First-principles data

According to r2SCAN+D3(BJ), CuAgRbBr4 [P4/nmm, No. 129] has an electronic density of states near the Fermi level (within about 0.4 eV) of 0.195 states/eV per atom. At the LDA level, Ti2N2O [Cmc21, No. 36] shows a softest optical mode frequency at q = 0 (negative if unstable) of 85.38 cm-1. At the PBE level, Pb3SnSe4 [Cmmm, No. 65] (+0.75% equibiaxial strain in (001)) shows a d_max from Se to its first coordination shell of 3.139 angstrom and a strain along the (001) plane normal of -0.594 %. According to PBE, NbLuO4 [P-4m2, No. 115] (at a pressure of 12 GPa) has a m_h* (harmonic average over directions) of 1.383 m0.